Computed values

ScRuAl5 (P4/mmm); r²SCAN; volume: 16.9 Å3/atom